First-principles data

parascandolaite (potassium magnesium trifluoride), Bi on the Mg site, x_Bi = 12.5%; PBE; net spin moment of the cell 1 μB; largest spin moment on one atom 0.380 μB
In4P3As in #160, Si on the As site, 1 out of 4; PBE (remark: doubtful: the moment doesn't fit the electron count, so bands are partly filled on this k-mesh); net spin moment of the cell 0.556 μB; largest spin moment on one atom 0.068 μB